Simulation summary

[r2SCAN+rVV10 shifted to the HSE06 gap] Mg₂Cd₃TeS₄ (I4̄m2, tetragonal): zero-frequency electronic refractive index = 2.28, ε∞ = 5.21, index of refraction at 589 nm = 2.46, double refraction at long wavelengths = 0.019, birefringence Δn at 589 nm = 0.019, direct absorption edge (α = 1 μm⁻¹) = 2.02 eV
[DFT (r2SCAN)] ScZrPt2Zn2 (P-3m1): color coordinate L* = 74, colour parameter a* = 0.00, b* (CIELAB color) = -5, C*ab = 5